DFT results

crystal, symmetry, method, shear modulus [GPa], Young's modulus [GPa], Poisson ratio, density [g/cm³], hydrostatic bulk modulus [GPa], universal anisotropy index, experiment
Rh6LaGe3As, "P-6m2, No. 187", r2SCAN meta-GGA, 82.6, 216, 0.31, 10, 189, 0.09, -
W2YLaC3, "Cm, No. 8", r2SCAN meta-GGA, 95.4, 238, 0.25, 9.54, 155, 0.37, -
LaRuRhGa2, I-4m2, r2SCAN meta-GGA, 39.8, 107, 0.34, 8.52, 113, 0.66, -
NiY4Te2Se, "P2/m, No. 10", r2SCAN+rVV10, 36.3, 92.1, 0.27, 5.95, 66.6, 0.67, -
In2MnO5, "Pnma, No. 62", r2SCAN+U, 89.2, 232, 0.30, 6.65, 190, 0.13, -
AlRuNiSc, "Pmmm, No. 47", r2SCAN meta-GGA, 86.0, 220, 0.28, 6.80, 164, 0.12, -
ZnS, "P3m1, No. 156", r2SCAN meta-GGA, 35.6, 92.7, 0.30, 4.13, 78.4, 0.18, "ZnS (F-43m): Young's modulus 74.5 GPa (Cleartran grade); ZnS (phase not stated): Poisson's ratio 0.29; ZnS (wurtzite, P63mc): density 4.09 g/cm³ (natural mineral); ZnS (β, F-43m): shear modulus 31.2 GPa, bulk modulus 76.6 GPa"
GaOF, "Pmmn, No. 59", r2SCAN+rVV10, 55.7, 136, 0.22, 5.46, 55.5, 3.2, -
Ga2Cu3Pt3, "Pmmm, No. 47", r2SCAN meta-GGA, 69.4, 186, 0.34, 14, 194, 0.37, -
AgPdLa3, "P-1, No. 2", r2SCAN meta-GGA, 10.2, 28.3, 0.39, 7.22, 38.8, 1.1, -
TaSrO2N, "Pmc2_1, No. 26", r2SCAN meta-GGA, 96.6, 243, 0.26, 7.89, 162, 0.21, -
V3Zn2O8, "R-3m, No. 166", r2SCAN+U, 55.8, 150, 0.35, 4.84, 158, 2.5, -